First-principles data

Formula  System  Method  Proportion of Hf 6s character in the vertically ionised molecular orbital [%]  Proportion of Hf 5d character in the vertically ionised molecular orbital [%]  Proportion of the orbital vacated on vertical ionisation lying outside the occupied shells of the free atoms [%]  r_rms of the orbital vacated on vertical ionisation [angstrom]
gaseous HfOBr  name: bromooxohafnium  ωB97M-V//ωB97X-D3(BJ)  62  24  10  1.8
gaseous Hf(NMe2)(OEt)  name: (dimethylamido)(ethoxo)hafnium  ωB97M-V//ωB97X-D3(BJ)  64  28  5  1.9